formula & space group & case & expt. & method & result \\
\hline
CdMg2O4Zn & P4/mmm & - & - & PBE & calculated electronic band gap 0.2 eV \\
BTO & Amm2 & (100) biaxial strain, ε = +2% & unstrained BaTiO3 (P4mm): electronic permittivity 5.76 (approximate, square of visible refractive index 2.4); unstrained BaTiO3 (orthorhombic, Amm2): refractive index 2.395 (at 589 nm, least principal value) & PBEsol & lowest ω_opt(Γ) (< 0 if imaginary) 154.5 cm^-1; one-third of the trace of the high-frequency dielectric tensor 5.668; directionally averaged long-wavelength refractive index 2.381 \\
Ta4CN3 & Cmmm & - & - & LAK & V/N 11 Å^3/atom \\
PbSiSn2 & P21/m & - & - & LDA & formation enthalpy 0.2 eV atom⁻¹ \\